Si2HfVN4 (space group #160)
functional: PET-OMat-S (machine-learned potential)
mean atomic volume: 9.5 Å3/atom

Fe2Au6Cu (space group #12)
functional: DFT-LDA
magnetic moment: 0.71 μB/atom

alpha-Ta2C (space group #164), +1.12% shear deformation between [1-100] and [0001]
functional: r²SCAN
reflectance at 589 nm: 51.64 %
refractive index n (λ = 589 nm): 3.565
k at 589 nm: 2.941
refractive index n (λ = 193 nm): 2.115
k at 193 nm: 2.206

BaZnGa2Al (space group I-4m2)
functional: GGA-PBEsol
ΔH_f: -0.40 eV per atom

AgAlTe2 (space group #33)
functional: MACE-MPA-0 (machine-learned potential)
bulk modulus B: 40 GPa

Mg6OsS6O2 (space group #139)
functional: r²SCAN
hole eff. mass (directional harmonic avg.): 1.710 m₀

C12H16Cl2AuN4O2 (space group P-1), at 8 GPa
functional: optB88-vdW
remark: doubtful: the average over energy may be far from the value at the Fermi level itself, and can even change the other way
DOS within ~0.4 eV of E_F: 0.072 states/eV per atom

ScRhPtSn (space group #119), biaxially strained by +4.5% in the (110) plane
functional: GGA-PBEsol
mean atomic volume: 17.7 Å3/atom